Computed values

## CrTi3V2(PO4)6 in R3, No. 146
r2SCAN+U results
site-projected magnetic moment of Cr: 2.39 μB